[DFT-PBEsol] monoclinic CaHfK2S4 (P2/m, #10) (remark: doubtful): static dielectric constant = 18.6
[DFT-PBEsol] tetragonal Al3Ba2GaTe8 (P-42m, #111) (remark: doubtful): static dielectric constant = 11.2
[DFT-PBEsol] Na2SnBr4 (Cmmm): static dielectric constant = 14.0
[DFT (r2SCAN)] Ga4CO4 (I-4), +1.5% uniaxial strain along [110]: static dielectric constant = 7.8
[DFT-PBEsol] tetragonal AcN4PZn2 (I-42m, #121), +0.75% biaxial strain in the (100) plane: static dielectric constant = 17.0
[DFT-PBEsol] Ca2GeSiN4 (I-4): static dielectric constant = 15.2
[r2SCAN+D3(BJ)-ATM] monoclinic Br4I2InTlZn (C2, #5): static dielectric constant = 12.0
[DFT (r2SCAN)] rhombohedral Mg3S3Se2Zn2 (R3m, #160), at 1 GPa: static dielectric constant = 7.3